Simulation summary

crystal; space group; system; method; remark; result
zinc-blende GaP; F-43m; native P interstitial (Pᵢ), net spin moment: 1 μB for charge 0, 0 μB for charge -1; HSE06 hybrid DFT; "other motions may carry the capture; such barriers missed their lab check, and real ones can be far lower"; "Eb (Marcus), electron capture, q = 0 0.39 eV; hole capture barrier from Marcus theory (initial charge state -1) 0.76 eV"
hexagonal TiB₂; P6/mmm; bound F–vacancy pair, with the vacancy on the Ti site,, F coordination: 1 B, incl. E_f(V_Ti) vs. elemental Ti, F source: HF, H₂ released; r2SCAN+rVV10 on rescaled r2SCAN geometries; not checked against measurements; "E_sol (no ZPE) 8.69 eV; dissolution energy with r2SCAN zero-point correction 8.65 eV"